HSE06 gives Cr substituting for Al (CrAl) in aluminum nitride (charge +2, spin 1/2, about Cs symmetry, nucleus: Al with 4 N at 1.87 to 1.97 Å, 3.16 Å from the atom with the most spin, mean of 2 alike) (remark: the isotropic part lacks core polarization) a smallest-magnitude principal value of the ²⁷Al hyperfine tensor of 11.0 MHz, a principal ²⁷Al hyperfine coupling of second-largest magnitude of 11.5 MHz and a largest-magnitude principal component of A(²⁷Al) of 15.5 MHz.